First-principles data

r2SCAN+D3(BJ) run on Nb2CSe2 (R-3m), 2D form, 2L finished: average nearest-neighbor distance = 2.392 Å, vertical distance between the top and bottom atoms = 14.93 Å, mean interlayer distance = 9.044 Å
DFT (r2SCAN) run on CaMg6Zn6 (P6/mmm), neutral Mg vacancy (12-fold site), 39-atom cell finished: average outward displacement of the defect's nearest neighbors = -0.075 Å, greatest distance moved by any host atom = 0.329 Å
DFT (r2SCAN) run on V2Mn3CoSi2 (11-20) surface (R3m), slab thickness = 9.9 Å (remark: doubtful) finished: mean density of states in a window of roughly ±0.2 eV centred on EF = 0.405 states/eV per atom, spin polarization ratio near the Fermi energy = -57.22 %, highest spin moment of any atom = 3.442 Bohr magnetons
DFT-PBEsol run on Ni4AgS8 (001) surface (F-43m), slab thickness = 4.8 Å finished: E_vac − EF = 5.63 eV
r2SCAN+SOC run on Pb6Cd2SeTe7 (Pm), neutral Te antisite on the Pb site (site 5 of 6), 32-atom cell, μi = μi(pure element) (remark: doubtful: it includes the strain energy of another functional's geometry) finished: energy of formation = 1.36 eV
PET-OMat-S (machine-learned potential) run on BaYCo4P4 (101) surface (P4/mmm), slab thickness = 7.0 Å finished: surface energy = 0.98 J/m²
r2SCAN+SOC run on ScZrSnC (P63mc) finished: mean density of states in a window of roughly ±0.2 eV centred on EF = 0.252 states/eV per atom
DFT-PBEsol run on alpha-CTa2 (P-3m1), neutral Ta vacancy, periodic cell with 27 atoms finished: mean density of states in a window of roughly ±0.4 eV centred on EF = 0.420 states/eV per atom